| formula | case | functional | remark | E_slab+ads − E_slab − E_ads,free [eV] |
|---|---|---|---|---|
| ZrCp(NMe2)3 adsorbed on fluorinated bixbyite In2O3(111), with 3.4 bridging F per nm² | coverage 0.56 per nm², intact | RPBE-D3//r²SCAN+rVV10 | not checked against measurements; a bond of the surface opens | -1.95 |